Calculated properties

## AgBS₂, slab model of the (100) surface, thickness ≈ 13 Å, indices referred to the ordered cell, O substituted for the outermost S
DFT-HSE06 results
theoretical smallest direct gap: 2.529 eV